transition-state theory on optB88-vdW//r2SCAN+rVV10 gives the reaction iPrOH → OiPr* + H* (by O-H scission; iPrOH = isopropanol) on amorphous Al2O3 with 7.2 OH per nm² (1.11 nm² cell, gas at 10 Pa) (remark: r2SCAN+rVV10 missed its lab check on sticking probabilities; one patch of a glass that a learned potential made; the slab has a lower form; with estimated vibrations) a log10(k/s⁻¹) from the adsorbed state at 250 °C of 7.7.
transition-state theory on rev-vdW-DF2//r2SCAN+rVV10 predicts that the reaction [C4H7O2]* + Hf(NMe2)4 → NMe2* + [C4H7O2]Hf(NMe2)3 (Hf(NMe2)4 = tetrakis(dimethylamido)hafnium) at a full inhibitor layer of butanoic acid (bound by nPrCOOH + OH* → C4H7O2* + H2O; 3.4 per nm²) on a-SiO2 slab with 4.1 surface OH per nm² (supercell area 1.45 nm², p_gas = 10 Pa) (remark: not checked against measurements; an unconfirmed saddle; one patch of a glass that a learned potential made; the slab has a lower form; with estimated vibrations) has a log10(k/s⁻¹) from the adsorbed state at 250 °C of -5.4.
transition-state theory on rev-vdW-DF2//r2SCAN+rVV10 gives the reaction [I]* + HfCp(NMe2)3 → NMe2* + [I]Hf(C5H5)(NMe2)2 (HfCp(NMe2)3 = (cyclopentadienyl)tris(dimethylamido)hafnium) at a full inhibitor layer of iodoethane (bound by EtI → C2H4* + I* + ½ H2; 2.7 per nm²) on bare tungsten(110) (supercell area 1.48 nm², p_gas = 10 Pa) (remark: not checked against measurements; with estimated vibrations) a log10(k/s⁻¹) from the adsorbed state at 250 °C of -8.4.
transition-state theory on HSE06-D3(BJ)//r2SCAN+rVV10 predicts that the reaction O-H* + Hf(NEtMe)4 → O-Hf(NEtMe)3* + HNEtMe (Hf(NEtMe)4 = tetrakis(ethylmethylamido)hafnium) at a full inhibitor layer of aniline (bound by aniline + OH* → C6H6N* + H2O; 4.2 per nm²), less one molecule per cell, on amorphous HfO2 with 6.7 OH per nm² (1.19 nm² cell, gas at 10 Pa) (remark: not checked against measurements; a surface atom is drawn up, over an unknown barrier; an unconfirmed saddle; crowded by its periodic images; one patch of a glass that a learned potential made; with estimated vibrations) has a log10(k/s⁻¹) from the adsorbed state at 250 °C of -0.1.
transition-state theory on optB88-vdW//r2SCAN+rVV10 gives the reaction N-H* + Hf(OtBu)4 → N-Hf(OtBu)3* + tBuOH (Hf(OtBu)4 = tetrakis(tert-butoxo)hafnium) on beta-Si3N4 (0001) with 6.0 OH and 6.0 NH groups per nm² (supercell area 1.50 nm², p_gas = 10 Pa) (remark: r2SCAN+rVV10 missed its lab check on sticking probabilities; a higher saddle may lie on the way; the slab has a lower form; with estimated vibrations) a log10(k/s⁻¹) from the adsorbed state at 250 °C of -4.9.
transition-state theory on rev-vdW-DF2//r2SCAN+rVV10 gives the reaction [I]* + Hf(NMe2)4 → NMe2* + [I]Hf(NMe2)3* (Hf(NMe2)4 = tetrakis(dimethylamido)hafnium) at a full inhibitor layer of iodoethane (bound by EtI → C2H4* + I* + ½ H2; 2.5 per nm²), less one molecule per cell, on bare ruthenium(0001) (supercell area 1.57 nm², p_gas = 10 Pa) (remark: not checked against measurements; with estimated vibrations) a log10(k/s⁻¹) from the adsorbed state at 250 °C of 6.4.